Calculated properties

Mg2LaPt2 (I4/mmm), (100) surface, 10.2 Å film / HSE06 hybrid DFT / computed bandgap energy: 0.00 eV
Y8Sb3Te4 (C2/m), As atom occupying a Sb lattice site (site 1 of 2), 1/6 substitution / PET-OMAD-S (machine-learned potential) / ΔE_sub: -0.81 eV
Pb3S2Se (Immm), (100) slab, 6.3 Å thick / HSEsol+SOC (remark: doubtful) / electron work function: 4.69 eV
KNaCd2Sb2 (P-3m1), Sr atom occupying a K lattice site, 1/4 substitution / DFT (PBEsol) / ΔE_sub: -0.71 eV
Ta3NbMo4 (Im-3m) / r2SCAN meta-GGA / cell volume per atom: 16.6 Å³ per atom
ScTi3In3 (P6_3/m), (0001) slab, 7.0 Å thick / r²SCAN+SOC / D(E) averaged from about 0.2 eV below to about 0.2 eV above EF: 1.425 states/eV per atom
Ba2CaIn2Sb4 (C2/m) / HSE06 hybrid DFT / D(E) averaged from about 0.2 eV below to about 0.2 eV above EF: 0.170 states/eV per atom
MgPdNiO4 (Imma), Ir atom occupying a Pd lattice site, 1/4 substitution / r2SCAN meta-GGA / lattice parameter a: 5.879 Å / b-axis lattice constant: 6.051 Å / lattice constant c: 8.544 Å / average nearest-neighbor distance at the 6-coordinate dopant site: 2.020 Å / per-atom volume change ΔV/V0: 0.145 %
cadmium germanium phosphide chalcopyrite, N atom occupying a P lattice site, 1/16 substitution / HSE06 hybrid DFT / computed maximum bandgap in the neighbourhood of the Fermi energy: 1.346 eV / computed HOMO-LUMO energy gap ΔEHL: 1.346 eV; vs measured: undoped CdGeP2 (chalcopyrite, I-42d): band gap = 1.8 eV (298 K)
NbW2S3TeSe2 (Cm) / vdW-DF (remark: doubtful: it includes the strain energy of another functional's geometry) / ΔH_mix relative to NbW2S3Te3 (Cm) and NbW2S3Se3 (Cm): 3.085 meV atom⁻¹
NdAgSn (P63mc) / v2-sregTM / D(E) averaged from about 0.2 eV below to about 0.2 eV above EF: 1.933 states/eV per atom / near-EF spin polarization: 79.44 % / highest spin magnetic moment among all atomic sites: 3.066 μ_B
BiGaO3 (Pmc21), (010) surface, 17.6 Å film / DFT (PBEsol) / ionisation energy: 5.33 eV
Co3Zn2Ge2 (R-3m), (0001) slab, 19.3 Å thick / r2SCAN meta-GGA / D(E) averaged from about 0.2 eV below to about 0.2 eV above EF: 0.564 states/eV per atom
BaCa2Zn2Ga2 (R-3m), (11-20) slab, 9.1 Å thick / HSE06 hybrid DFT / electron work function: 3.12 eV
Ru2IrRhCo3 (Pm) / r2SCAN meta-GGA / D(E) averaged from about 0.4 eV below to about 0.4 eV above EF: 1.018 states/eV per atom / near-EF spin polarization: -31.52 % / highest spin magnetic moment among all atomic sites: 2.034 μ_B
Cd3SnSe4 (I-42m), In substituting for Sn, 1 in 4 / DFT (PBEsol) / computed HOMO-LUMO energy gap ΔEHL: 0.000 eV
LaZrSi (P4/nmm), (100) slab, 6.4 Å thick / r2SCAN meta-GGA / electron work function: 3.39 eV
MgHg2Se3 (Imm2), (010) slab, 12.9 Å thick / r²SCAN+D3(BJ) / ionisation energy: 6.02 eV
Y2PtNiC (P4/mmm), neutral C vacancy, 30-atom cell / DFT-LDA / D(E) averaged from about 0.4 eV below to about 0.4 eV above EF: 0.566 states/eV per atom
Mg4In4Sn (I4/mmm) / r2SCAN meta-GGA / D(E) averaged from about 0.2 eV below to about 0.2 eV above EF: 0.406 states/eV per atom
MgZn5S5Se (R3m), neutral S-site vacancy (site 4 of 5), pure-element reservoirs, 36-atom supercell / MACE-MPA-0 (machine-learned potential) / ΔEf: 4.01 eV
Ca2Pt6Si3 (P31m) / OFR2 / D(E) averaged from about 0.4 eV below to about 0.4 eV above EF: 0.386 states/eV per atom
HfWC (P31m) / PET-OMAD-S (machine-learned potential) / E_f: -0.47 eV atom⁻¹
MoGa2SbO8 (Cmmm) / MACE-MPA-0 (machine-learned potential) (remark: not the ground state) / cell volume per atom: 11.2 Å³ per atom
HfCo2P2 (P-3m1), (10-11) surface, 13.9 Å film / r²SCAN+rVV10 / electron work function: 4.43 eV
Ca4GeTe5 (I4) / r²SCANh / computed bandgap energy: 2.64 eV
MgNiSi3 (C2/m), Co substituting for Ni, 1 in 10 / DFT (PBEsol) / lattice parameter a: 3.740 Å / b-axis lattice constant: 21.26 Å / lattice constant c: 3.812 Å / average nearest-neighbor distance at the 5-coordinate dopant site: 2.222 Å / per-atom volume change ΔV/V0: -0.086 %
Ti3Fe2Pd (P4/mmm), (110) surface, 6.1 Å film / HSE06 hybrid DFT / electron work function: 4.43 eV
CdZnIn4O8 (C2/m) / HSE06 hybrid DFT / computed maximum bandgap in the neighbourhood of the Fermi energy: 1.750 eV / computed HOMO-LUMO energy gap ΔEHL: 1.750 eV
Ag2MnSbSe4 (Pmn2_1) / DFT (PBEsol) / D(E) averaged from about 0.4 eV below to about 0.4 eV above EF: 0.308 states/eV per atom / near-EF spin polarization: 76.52 % / Hill-averaged shear modulus GH: 7.69 GPa / Young's modulus E in the Hill approximation: 21.75 GPa / highest spin magnetic moment among all atomic sites: 3.620 μ_B / Poisson's ratio (Voigt–Reuss–Hill average): 0.414
Rb2KRhCl6 (P-3m1), Te atom occupying a Cl lattice site, 1/18 substitution / r2SCAN meta-GGA (remark: doubtful) / computed maximum bandgap in the neighbourhood of the Fermi energy: 0.747 eV
In2AlAs2Sb (Cm) / PET-OMAD-S (machine-learned potential) / cell volume per atom: 28.2 Å³ per atom